Within B2GP-PLYP-D3(BJ)//ωB97X-D3(BJ), the SiF(NCO)⁺ + F + 2e⁻ channel in electron ionization of gaseous SiF2(NCO) (remark: not checked against measurements) is found to have a thermochemical threshold E_th(0 K) of 14.36 eV.
the gas-phase dissociative ionization e⁻ + SiCpMe2 → SiCpMe + CH3⁺ + 2 e⁻ was studied in CCSD(T)//ωB97X-D3(BJ) (remark: not checked against measurements), where its thermochemical threshold E_th(0 K) equals 11.95 eV.
the gas-phase dissociative electron attachment e⁻ + SnMeCl3 → SnMeCl2 + Cl⁻ was studied in ωB97M-V//ωB97X-D3(BJ) (remark: not checked against measurements), where its thermochemical threshold E_th(0 K) equals 0.20 eV.
the gas-phase dissociative electron attachment e⁻ + GaMe2(vinyl) → GaMe(vinyl) + CH3⁻ was studied in r2SCAN-D4//ωB97X-D3(BJ) (remark: not checked against measurements), where its thermochemical threshold E_th(0 K) equals 3.14 eV.